{"formula": "ScSi", "sg": "Pnma", "xc": "DFT-r2SCAN", "E_f [eV atom⁻¹]": -0.87}
{"formula": "Ni2PtGa3 (110)", "sg": "No. 65", "case": "ISPIN = 1", "xc": "DFT-PBEsol", "specific surface energy [J/m2]": 1.63}
{"formula": "Na2Sn2O3", "sg": "No. 199", "xc": "r2SCAN+rVV10", "V/N [Å^3/atom]": 16.1}
{"formula": "γ-lithium tetrathiophosphate", "xc": "DFT-HSE06", "calculated lowest direct bandgap [eV]": 3.95, "mass density [g/cm³]": 1.90, "formation energy ΔE_cp relative to the most competing phases [meV/atom]": 12}
{"formula": "InAsSe3", "sg": "P21/m", "xc": "r2SCAN+rVV10", "E_f [eV atom⁻¹]": -0.41}
{"formula": "ThOs4Sb12", "sg": "No. 204", "xc": "DFT-HSE06", "calculated electronic band gap [eV]": 0.77}
{"formula": "GeAs2", "sg": "Pbam", "case": "interstitial H", "xc": "r2SCAN+rVV10, against HSE06's band edges", "donor transition level below the conduction band minimum [eV]": 0.39, "defect acceptor level above the valence band edge [eV]": 0.87, "deepest defect level measured from the nearest band edge [eV]": 0.39, "H⁺ interstitial formation energy at the valence band edge [eV]": 0.99}
{"formula": "ZrCu2Cd", "sg": "No. 225", "case": "face: (1 0 0)", "xc": "r2SCAN, with faces that a learned potential relaxed and DFT didn't", "E_form of a 5 nm particle from MLFF-relaxed slabs not re-relaxed in DFT [eV atom⁻¹]": 0.071}
{"formula": "K3Rh9In3Sn8", "sg": "No. 166", "xc": "r2SCAN+rVV10", "V/N [Å^3/atom]": 23.3}
{"formula": "Ni26Rh2Pt49Cd (0001)", "sg": "No. 143", "xc": "DFT-r2SCAN", "specific surface energy [J/m2]": 1.09}
{"formula": "Ba2NiGe2", "sg": "No. 65", "xc": "DFT-r2SCAN", "net spin moment [Bohr magnetons per atom]": 0.00}
{"formula": "Bi3SbS6", "sg": "No. 26", "xc": "r2SCAN+rVV10", "energy cost of exfoliation per unit area (ΔE_exf) [meV Å⁻²]": 34.5, "exfoliation energy without dispersion correction [meV Å⁻²]": 18.1}
{"formula": "dibismuth tetroxide", "sg": "No. 4", "xc": "DFT-r2SCAN", "E_f [eV atom⁻¹]": -1.04}
{"formula": "Li2MgB4C4", "sg": "No. 13", "xc": "DFT-HSE06", "calculated lowest direct bandgap [eV]": 1.96}
{"formula": "Sr2CaO3", "sg": "No. 70", "xc": "DFT-HSE06", "calculated electronic band gap [eV]": 4.89}
{"formula": "Mg3Ga2Te4O18", "sg": "P321", "xc": "DFT-HSE06", "calculated lowest direct bandgap [eV]": 3.24, "calculated band gap with SOC [eV]": 3.19}
{"formula": "Bi8In3IrTa3SbO28 (11-1)", "sg": "No. 1", "xc": "DFT-r2SCAN", "remark": "may be polar", "specific surface energy [J/m2]": 0.94}
{"formula": "Ba3TaAs3Se", "sg": "No. 160", "xc": "r2SCAN+rVV10", "mass density [g/cm³]": 5.84, "formation energy ΔE_cp relative to the most competing phases [meV/atom]": 188, "energy of cohesion [eV atom⁻¹]": 4.60}
{"formula": "Hf3CTe", "sg": "No. 63", "xc": "DFT-r2SCAN", "bulk modulus [GPa]": 140}
{"formula": "Ni5FeO6", "sg": "No. 12", "xc": "r2SCAN+U", "bulk modulus [GPa]": 206}
{"formula": "RbYHf2O6", "sg": "No. 14", "xc": "DFT-r2SCAN", "mean specific surface energy of the Wulff polyhedron [J/m2]": 0.38, "dominant facet family's share of the equilibrium crystal shape (ECS) area [%]": 79, "particle flatness (Wulff model)": 6.6, "particle elongation (Gibbs–Wulff construction)": 1.08, "particle sphericity from the Wulff construction": 0.53, "ΔE_f (5 nm particle) [eV atom⁻¹]": -3.421}
{"formula": "Hg8GaGe2AsTe16", "sg": "P-4", "case": "(110) surface", "xc": "r2SCAN+rVV10", "specific surface energy [J/m2]": 0.38}
{"formula": "Sc6V13C18", "sg": "No. 148", "xc": "DFT-r2SCAN", "E_f [eV atom⁻¹]": -0.55}
{"formula": "CsAcTa2O7", "sg": "No. 123", "xc": "DFT-r2SCAN", "E_f [eV atom⁻¹]": -3.23}
{"formula": "Sc12Ti12Ta8C31", "sg": "No. 221", "xc": "DFT-r2SCAN", "E_f [eV atom⁻¹]": -0.83}
{"formula": "Mg2Sc3S5", "sg": "No. 139", "xc": "r2SCAN+rVV10", "V/N [Å^3/atom]": 17.5}
{"formula": "ordered Na0.5Li0.5Pt2Al4", "sg": "No. 164", "xc": "DFT-r2SCAN", "particle elongation (Gibbs–Wulff construction)": 1, "particle flatness (Wulff model)": 7.12, "dominant facet family's share of the equilibrium crystal shape (ECS) area [%]": 79, "mean specific surface energy of the Wulff polyhedron [J/m2]": 0.39, "ΔE_f (5 nm particle) [eV atom⁻¹]": -0.775, "particle sphericity from the Wulff construction": 0.52}
{"formula": "ordered LiSrSc0.5Al0.5N2", "sg": "No. 4", "xc": "DFT-r2SCAN", "E_f [eV atom⁻¹]": -1.14}
{"formula": "OsTe15O48", "sg": "No. 148", "xc": "DFT-r2SCAN", "mass density [g/cm³]": 6.46, "formation energy ΔE_cp relative to the most competing phases [meV/atom]": 19, "energy of cohesion [eV atom⁻¹]": 3.72}
{"formula": "Sc7IrMo8O32", "sg": "No. 12", "xc": "r2SCAN+U", "largest local moment [μ_B]": 0.57, "magnetisation μ_0M [T]": 0.00, "min(E_non-FM) − E_FM [meV per magnetic atom]": -3}
{"formula": "Al5As3S3", "sg": "No. 156", "xc": "r2SCAN+rVV10", "E_f [eV atom⁻¹]": -0.77}
{"formula": "Ba2La3Pt3", "sg": "No. 193", "xc": "r2SCAN+rVV10", "mass density [g/cm³]": 9.00, "energy of cohesion [eV atom⁻¹]": 5.19, "density of states at the Fermi level [per eV per atom]": 0.733}